First-principles data

formula & case & functional & remark & initial-state O 1s core-level shift (CLS) from the mean O binding energy in the defect-free film [eV] & initial-state contribution to the O 1s binding energy shift, referenced to the same atom with no defect present [eV] \\
\hline
low-density a-InGaZnO$_4$ (ρ = 5.53 g/cm³) & O atom (bonded to 3 In and 1 Zn; 3.25 Å from the defect) at an O vacancy holding two H (charge +2; as one H on metal and a hydroxyl; the missing O was bonded to 3 In and 1 Ga; nearest metals Ga at 1.9 Å, In at 2.3 Å, In at 2.4 Å, In at 2.6 Å and In at 3.5 Å) & DFT-r2SCAN & not checked against measurements; a learned potential made the glass; includes a lasting rearrangement of the glass; without the cell's charged background, about 0.2 eV higher per unit of positive charge; with the core hole its sign may differ & -0.28 & 0.06 \\